Computed values

formula	space group	system	functional	result
V2ZnSi21O48	C2	-	r²SCAN+rVV10	density 2.79 g/cm³; energy above competing phases 31 meV/atom; cohesive energy 6.40 eV/atom
InBiSr2S5	Cmc2_1	-	r²SCAN+rVV10	energy of formation -1.5 eV per atom
SrLaAlTiO6	I-4	-	r2SCAN	energy of formation -3.5 eV per atom
AgSr2P	R-3m	-	r2SCAN	volume 33 Å³ per atom
Cu16CdGa15Se16S15At	P1	-	r²SCANh	energy above competing phases 24 meV/atom
V2Ba3O8	R-3m	(0001) facet	the study of adsorption in HSE06+D4 (starting from r²SCAN's structures)	adsorption energy of H2O by HSE06+D4 -0.84 eV
TiMo6S14Br12	R-3m	-	r²SCAN+D4	bulk modulus 22 GPa
ZrSc5N4	P2/m	(102) facet	r²SCAN+rVV10	surface energy 1.8 J/m²
Sc2Ca2O5	Cmcm	-	HSE06	calculated least direct gap 5.08 eV
ThOs4Sb12	Im-3	-	r²SCAN+rVV10	shear modulus 74 GPa; Young's modulus 183 GPa
Mn5Si	C2/m	(101) facet	r2SCAN	work function 4.5 eV
Sn3Na2ON2	Cm	-	r²SCAN+rVV10	density 4.86 g/cm³; energy above competing phases 176 meV/atom; cohesive energy 3.58 eV/atom